Simulation summary

Compound  Case  Functional  Remark  Result
MoCl5 adsorbate on chlorinated P2_1/c HfO2(-111), 2.3 terminal and 6.9 bridging Cl nm⁻²  associative (non-dissociative) adsorption at 0.76 nm⁻²  r²SCAN+rVV10  not checked against measurements  E_slab+ads − E_slab − E_ads,free -0.58 eV
chd adsorbed on Rh(111) precovered with 3.0 CH2CHCH2 per nm²  1.01 nm² cell, chd: 1,3-cyclohexadiene  optB88-vdW//rev-vdW-DF2  the same calculation in rev-vdW-DF2 missed its lab check on clean surfaces; the layer rearranges into a higher form than its reference, and a lower one may exist  chemisorption or physisorption energy (negative if bound) -1.11 eV; adsorption energy relative to that on the clean surface (positive = destabilized) 1.19 eV
CH3 on (CH3)3CN-precovered Mo(321) (3.0 (CH3)3CN/nm²)  cell cross-section 1.67 nm^2  optB88-vdW//rev-vdW-DF2  the same calculation in rev-vdW-DF2 missed its lab check on clean surfaces; the layer has a lower arrangement that the search missed; the search may have missed a lower arrangement of the layer  chemisorption or physisorption energy (negative if bound) -2.65 eV
CH3OH adsorbed on Ru(0001) precovered with 9.8 O per nm²  1.02 nm² cell  r²SCAN+rVV10//rev-vdW-DF2  the same calculation in rev-vdW-DF2 missed its lab check on clean surfaces  chemisorption or physisorption energy (negative if bound) -1.43 eV; adsorption energy relative to that on the clean surface (positive = destabilized) -0.52 eV
Ir(acac)3 adsorbed on the Ir(100) surface  acac: acetylacetonate  rev-vdW-DF2  this method missed its lab check  chemisorption or physisorption energy (negative if bound) -3.12 eV; formation energy (reference phases: Ir(s), CH4(g), H2O(g), H2(g)) 14.17 eV